Formula  Space group  System  Functional  Remark  Isotropic part of the ⁸⁹Y hyperfine tensor [MHz]  ⁸⁹Y uniaxial hyperfine constant (A∥ − a_iso)/2 [MHz]
cubic yttrium oxide  Ia-3, #206  O_i-Hf_Y pair, charge 0, spin 1/2, on the Y site with 6 O at a mean 2.28 Å, about C1 symmetry, nucleus: Y with 6 O at 2.25 to 2.30 Å, 4.15 Å from the atom with the most spin  r2SCAN on HSE06 geometries  this charge is never the stable one; the isotropic part lacks core polarization  -4.02  -1.64
2H-aluminum nitride  -  Y_Al, charge +1, spin 1/2, about Cs symmetry, nucleus: Y with 5 N at 2.14 to 2.84 Å, part of the defect, 2.21 Å from the atom with the most spin  hybrid DFT (HSE06)  the isotropic part lacks core polarization  -13.0  -14.1
hexagonal La2O3  P-3m1  Hf on La's site next to Y on La's site, charge 0, spin 1/2, about C1 symmetry, nucleus: Y with 5 O at 2.22 to 2.43 Å, part of the defect, 3.58 Å from the atom with the most spin  PBEsol on HSE06 geometries  the isotropic part lacks core polarization  -1.03  -1.20
α-quartz germanium dioxide  P3121, #152  Y_Ge-N_O pair, charge 0, spin 1, about C1 symmetry, nucleus: Y with 5 O at 2.04 to 2.84 Å and 1 N at 2.56 Å, part of the defect, 2.56 Å from the atom with the most spin  DD-PBE0 on HSE06 geometries  the isotropic part lacks core polarization  1.05  -0.23
m-zirconia  -  Y_Zr-Y_Zr pair, charge -1, spin 1/2, about C1 symmetry, nucleus: Y with 7 O at 2.18 to 2.32 Å, part of the defect, 2.27 Å from the atom with the most spin  r2SCAN on HSE06 geometries  this charge is never the stable one; the isotropic part lacks core polarization  4.78  -0.15